Simulation summary

When RhNbO4 [P21] is calculated with DD-r2SCANH with spin-orbit coupling, the calculated energy gap is 1.91 eV. We ran r2SCAN+rVV10 on BaCu6P2 [P4/mmm] (element: Cu) and found that its principal EFG component Vzz at Cu is -3.14 10²¹ V/m², its EFG asymmetry parameter η at Cu is 0.99, its ⁶³Cu quadrupole coupling constant is 16.70 MHz and its nuclear quadrupole resonance (NQR) frequency of copper-63 is 9.62 MHz. When BeGaBS4 [I-4] is calculated with r2SCAN, the ρ is 3.05 g cm⁻³, the E_hull (compound itself excluded from the hull) is 16 meV per atom and the E_coh is 4.33 eV/atom. We ran r2SCAN+U+rVV10 on Ac2NiO4 [Immm] and found that its average volume per atom is 15.7 Å^3/atom. When Sc3MnC4 [Immm] (NM calculation) is calculated with r2SCAN, the enthalpy of formation is -0.48 eV/atom. When CoCl [P63/mmc] is calculated with r2SCAN+rVV10, the enthalpy of formation is -0.39 eV/atom. When KLiUF8 [I-4] is calculated with r2SCAN+U, the ρ is 4.35 g cm⁻³ and the E_hull (compound itself excluded from the hull) is 24 meV per atom. We ran r2SCAN+rVV10 on Hg5Te2Br12 [P1] and found that its calculated direct band gap is 1.85 eV. We ran PBEsol on Rb6Fe2Ge5As7 [R3m] and found that its ρ is 4.75 g cm⁻³ and its DOS at the Fermi level is 0.17 per eV per atom. We ran HSE06 on LiBa2AuBi2 [P-6m2] and found that its calculated energy gap is 0.00 eV. When K2NiF6 [Fm-3m] is calculated with r2SCAN+U, the average volume per atom is 14.4 Å^3/atom. We ran PBE on Na2CrSe2 [Cmc21] and found that its ρ is 3.54 g cm⁻³, its E_hull (compound itself excluded from the hull) is 128 meV per atom and its E_coh is 3.04 eV/atom. When Li4Co3CrO8 [R-3m] is calculated with r2SCAN+U, the enthalpy of formation is -1.84 eV/atom. When Cs2HgBr2Cl2 [I4/mmm] is calculated with HSE06, the calculated energy gap is 2.53 eV. We ran r2SCAN on ThNF [F-43m] and found that its compression modulus is 171 GPa. We ran r2SCAN+rVV10 on CuTa3S6 [P63/mcm] and found that its ρ is 7.57 g cm⁻³, its E_coh is 5.89 eV/atom and its DOS at the Fermi level is 0.51 per eV per atom.